Crystal	Case	Method	Remark	Result
glassy Ga₄₀O₆₀ (at.%)	Ca-for-Ga substitution (Ca(Ga)), mean over sites	DFT-r2SCAN	the same calculation in HSE06 failed its lab check; a learned potential made the glass	(-/0) charge transition level above the VBM 0.36 eV
glassy Hf₁₈.₁₈Si₁₈.₁₈N₁₈.₁₈O₄₅.₄₅ (at.%)	Ga-for-Si substitution (Ga(Si)), mean over sites	DFT-r2SCAN	the same calculation in HSE06 failed its lab check in oxides; a learned potential made the glass	(-/0) charge transition level above the VBM 0.40 eV; (2-/-) charge transition level above the VBM 3.43 eV; (3-/2-) charge transition level above the VBM 3.06 eV; (3-/-) charge transition level above the VBM 3.24 eV
glassy Ta₂₈.₅₇O₇₁.₄₃ (at.%)	Lu-for-Ta substitution (Lu(Ta)), mean over sites	DFT-HSE06	this method failed its lab check; a learned potential made the glass	(-/0) charge transition level above the VBM 2.31 eV; (-/0) charge transition level below the CBM 2.58 eV; (2-/-) charge transition level above the VBM 1.45 eV; (2-/-) charge transition level below the CBM 3.43 eV; (2-/0) charge transition level above the VBM 1.88 eV; (2-/0) charge transition level below the CBM 3.00 eV
glassy Te₃₃.₃₃O₆₆.₆₇ (at.%)	Ti-for-Te substitution (Ti(Te)), mean over sites	DFT-r2SCAN	the same calculation in HSE06 failed its lab check; a learned potential made the glass	(0/+) charge transition level above the VBM 0.34 eV; (-/0) charge transition level above the VBM 2.49 eV; (2-/-) charge transition level above the VBM 1.74 eV; (2-/0) charge transition level above the VBM 2.12 eV
glassy Al₂₈.₅₇Mg₁₄.₂₉O₅₇.₁₄ (at.%)	H interstitial defect (Hᵢ), mean over sites	DFT-r2SCAN	the same calculation in HSE06 failed its lab check; a learned potential made the glass	(0/+) charge transition level above the VBM 4.20 eV; (-/0) charge transition level above the VBM 1.56 eV; (-/+) charge transition level above the VBM 2.88 eV
amorphous Si2N2O	H on N's site, mean over sites	DFT-r2SCAN	the same calculation in HSE06 failed its lab check in oxides; a learned potential made the glass	(+/2+) charge transition level above the VBM 0.88 eV; (0/+) charge transition level above the VBM 0.85 eV; (-/0) charge transition level above the VBM 3.07 eV; (0/2+) charge transition level above the VBM 0.86 eV
glassy Zr₁₈.₁₈Al₁₈.₁₈O₆₃.₆₄ (at.%)	Y-for-Zr substitution (Y(Zr)), mean over sites	DFT-HSE06	this method failed its lab check; a learned potential made the glass; the carrier often lies away from the defect	(-/0) charge transition level above the VBM 0.94 eV; (-/0) charge transition level below the CBM 4.34 eV
amorphous Y2O3	interstitial C, mean over sites	DFT-HSE06	this method failed its lab check; a learned potential made the glass; often metastable	(0/+) charge transition level above the VBM 3.54 eV; (0/+) charge transition level below the CBM 1.62 eV